Simulation summary

monoclinic CdZn<sub>2</sub>Mg<sub>2</sub>S<sub>5</sub> (space group Cm) was studied in PBEsol, where its longitudinal speed of sound in a polycrystal equals 5.250 km/s, its transverse speed of sound in a polycrystal equals 2.565 km/s and its elastic Debye temperature equals 308.4 K.
La2MgScNi4Ga4 (space group C2/m) was studied in PBEsol, where its longitudinal speed of sound in a polycrystal equals 4.334 km/s, its transverse speed of sound in a polycrystal equals 1.939 km/s and its elastic Debye temperature equals 249.8 K.
monoclinic RuFe<sub>2</sub>Nb<sub>9</sub> (space group C2/m) was studied in r2SCAN, where its longitudinal speed of sound in a polycrystal equals 5.853 km/s, its transverse speed of sound in a polycrystal equals 2.949 km/s and its elastic Debye temperature equals 388.9 K.
half-Heusler SnPtTi was studied in PBEsol, where its longitudinal speed of sound in a polycrystal equals 4.760 km/s, its transverse speed of sound in a polycrystal equals 2.433 km/s and its elastic Debye temperature equals 301.9 K.
Sr2Mg2Ag4AlIn3 (space group Cm) was studied in PBEsol, where its longitudinal speed of sound in a polycrystal equals 3.725 km/s, its transverse speed of sound in a polycrystal equals 1.996 km/s and its elastic Debye temperature equals 231.5 K.
Within PBEsol, In2AlGaSe4 (space group Cm) is found to have a longitudinal speed of sound in a polycrystal of 2.925 km/s, a transverse speed of sound in a polycrystal of 1.697 km/s and an elastic Debye temperature of 190.0 K.
Within PET-OMat-S (machine-learned potential), BaSrGe (space group F-43m) is found to have a longitudinal speed of sound in a polycrystal of 3.004 km/s, a transverse speed of sound in a polycrystal of 1.577 km/s and an elastic Debye temperature of 152.3 K.
Within PBEsol, Li2PbGeSe3S (space group Cm) is found to have a longitudinal speed of sound in a polycrystal of 3.325 km/s, a transverse speed of sound in a polycrystal of 1.846 km/s and an elastic Debye temperature of 216.7 K.